Within r2SCAN meta-GGA, orthorhombic Pca2_1 HfO₂:Zr with Zr on 50% of cation sites and the dopants put into adjacent cation planes in turn, the planes normal to the polar phase's c axis (no external stress, supercell composition Hf₁₆Zr₁₆O₆₄) (remark: not checked against measurements) is found to have a one third of the trace of the optical dielectric tensor of 4.88. tetragonal (P42/nmc) Hf₀.₅Zr₀.₅O₂:Ba with Ba at a cation-site fraction of 3.12% and compensating V_O at an O-site fraction of 1.56% (in-plane lattice fixed to the polar phase's (111) plane at -2% biaxial strain, most stable orientation of this phase, one Zr₁₆Hf₁₅BaO₆₃ special quasirandom structure) was studied in DFT (PBEsol) (remark: not checked against measurements; the tetragonal cell is distorted, and is tetragonal only on average), where its one third of the trace of the optical dielectric tensor equals 5.20. polar orthorhombic (Pca21) Hf0.5Zr0.5O2 with Yb on 12.5% of the cation sites and compensating vacancies on 3.12% of the O sites (stress-free, one quasi-random Hf14Zr14Yb4O62 cell) was studied in DFT-LDA (remark: not checked against measurements), where its one third of the trace of the optical dielectric tensor equals 5.15. Within DFT-LDA, ZrO₂ in the tetragonal P42/nmc phase with 3.12% yttrium and 3.12% vanadium substitution on the cation sublattice (stress-free, Zr₃₀YVO₆₄ SQS supercell, one configuration) (remark: not checked against measurements) is found to have a one third of the trace of the optical dielectric tensor of 5.64. Within DFT (PBEsol), polar orthorhombic HfO₂ whose cation sites are 6.25% Gd and 3.12% Si, with 1.56% of the O sites vacant to compensate (stress-free, Hf₂₉Gd₂SiO₆₃ SQS supercell, one configuration) (remark: not checked against measurements) is found to have a one third of the trace of the optical dielectric tensor of 5.02. Within DFT-LDA, Ga-substituted m-phase Hf₀.₇₅Zr₀.₂₅O₂ (P21/c) with a Ga cation fraction of 6.25% and a compensating O-vacancy fraction of 1.56% (stress-free, Hf₂₃Zr₇Ga₂O₆₃ SQS supercell, one configuration) (remark: not checked against measurements) is found to have a one third of the trace of the optical dielectric tensor of 5.00. Within r2SCAN meta-GGA, tetragonal (P42/nmc) HfO2 with Si on 6.25% of the cation sites (clamped to the polar phase's (001) plane at -3% biaxial strain, in its own lowest orientation, one quasi-random Hf30Si2O64 cell) (remark: not checked against measurements; the tetragonal cell is distorted, and is tetragonal only on average) is found to have a one third of the trace of the optical dielectric tensor of 4.58. Within DFT-LDA, the tetragonal polymorph of Hf₀.₅Zr₀.₅O₂ (P42/nmc) with cerium replacing 12.5% of the host cations (stress-free, Hf₁₄Zr₁₄Ce₄O₆₄ SQS supercell, one configuration) (remark: not checked against measurements) is found to have a one third of the trace of the optical dielectric tensor of 5.76.